| Compound | Space group | Theory | Result | experimental value |
|---|---|---|---|---|
| AcBrO | P4/nmm, no. 129 | HSE06 hybrid DFT | calculated band gap 5.50 eV | - |
| BeCoF4 | Cmcm, no. 63 | r2SCAN+U | largest local moment 2.62 μ_B; magnetization 0.00 T; energy change from FM to the most stable non-FM ordering -1 meV per magnetic atom | - |
| KNbO3 | Ima2, no. 46 | r2SCAN meta-GGA | crystallographic density Dx 4.00 g/cc; E_hull (compound itself excluded from the hull) 59 meV/atom; E_coh 5.88 eV per atom | KNbO3 (distorted perovskite, Amm2): density 4.62 g/cm³ |
| AgDyS2 | R-3m, no. 166 | rev-vdW-DF2 | crystallographic density Dx 6.61 g/cc; E_hull (compound itself excluded from the hull) 46 meV/atom | - |
| CaSiZn | P6_3/mmc, no. 194 | r2SCAN meta-GGA | ΔHf -0.53 eV per atom | - |
| AuIn3Sb2Te2 | P-4m2, no. 115 | HSE06 hybrid DFT | calculated band gap 0.00 eV | - |
| MnPdAs | P-62m | r2SCAN+rVV10 | crystallographic density Dx 8.21 g/cc; E_hull (compound itself excluded from the hull) 31 meV/atom; E_coh 4.09 eV per atom; electronic density of states at the Fermi level N(EF) 0.29 per eV per atom | - |
| CH3SeCl3 | C2/m, no. 12 | r2SCAN+D4 | volume 20.4 Å^3/atom | - |